Computed values

BiScZr2 (space group Cmcm, orthorhombic) / SG4 (remark: doubtful: it includes the strain energy of another functional's geometry) / formation energy: -0.4 eV/atom
RbTlIn2I2Cl2 (space group P2/m) / optB88-vdW / formation energy: -1.2 eV/atom
Ba3O9Sc2Zr (space group P-3m1, trigonal) / r2SCAN+D3(BJ)-ATM / formation energy: -3.3 eV/atom
Al6CuFe6Mn3 (space group C2, monoclinic) / PBEsol (remark: doubtful) / formation energy: -0.2 eV/atom
Sc4TiO4Se4 (space group C2/m) / PBEsol / formation energy: -2.5 eV/atom
AgAl4Ge2Y (space group R-3m, rhombohedral) / r2SCAN / formation energy: -0.3 eV/atom
strontium disulfide (space group C2/c, monoclinic) / HSE06 / formation energy: -1.5 eV/atom
AlInLa (space group Pnma, orthorhombic) / HSE06 / formation energy: -0.6 eV/atom
Hf2O5SZr2 (space group P1, triclinic) / MACE-MPA-0 (machine-learned potential) / formation energy: -2.8 eV/atom
Ba3Os2P6Rh3Ru (space group F222, orthorhombic) / PET-MAD-S 1.6 (machine-learned potential) / formation energy: -1.0 eV/atom
Sb2SeTe2 (space group P2/m, monoclinic), freestanding sheet, 1L nanosheet / r2SCAN+D3(BJ) / formation energy: -0.1 eV/atom
Ir2Rh3Pt2 (space group C2/m) / HSE06 / formation energy: 0.0 eV/atom
RhTeS2 (space group R-3m) / GAM (remark: doubtful: it includes the strain energy of another functional's geometry) / formation energy: 0.0 eV/atom
Br2Cl2CsH2Rb (space group C2, monoclinic) / rSCAN (remark: doubtful: it includes the strain energy of another functional's geometry) / formation energy: -1.4 eV/atom
SSeTlY (space group P6_3mc, hexagonal) / HSE06 / formation energy: -1.6 eV/atom
CdHg3P8Si2Sn2 (space group C2, monoclinic) / PBEsol / formation energy: 0.0 eV/atom